formula	symmetry	theory	overall share of the conduction edge's spins on one axis in r2SCAN [%]	valley splitting of the valence edge in r2SCAN [meV]
orthorhombic BrCl3Pb2	Pmn2_1	r2SCAN with spin-orbit coupling	70	0.000
monoclinic F12Lu3Sb	Pm	r2SCAN with spin-orbit coupling	61	0.000
tetragonal BiLaO2Se	I4mm	r2SCAN with spin-orbit coupling	50	0.000
hexagonal BaOTeZn	P6_3mc	r2SCAN with spin-orbit coupling	50	0.000